Calculated properties

a mean-field microkinetic model on r²SCAN+rVV10//rev-vdW-DF2 (worse than guessing on published processes) predicts that thermal ALD of Ni2Si on Ni-terminated δ-Ni2Si(100) (axes b < a < c) from Ni(EtCp)2, then Si3H8 (doses: 10 Pa for 2 s then 100 Pa for 10 s, with 5 s purges) (remark: this model missed its lab check; growth from the precursor alone may be false; the model has no sink for the precursor's carbon, so any that stays limits growth; saturation is unsure, as dense layers rebuild the surface; no growth of Ni2Si, with solid C favoured; that may be false, as this functional puts deposition too far uphill; not yet steady) has a net growth per cycle of nickel at a deposition temperature of 200 °C of 0.00 atoms/nm² and a net growth per cycle of silicon at a deposition temperature of 200 °C of 0.0087 atoms/nm².